| Formula | Functional | Remark | Grain-boundary energy γGB [J/m²] |
|---|---|---|---|
| asymmetric 40.5° grain boundary (5 -14 3)/(-5 -13 6) (Σ23) in fcc Rh | RPBE | not checked against measurements | 1.52 |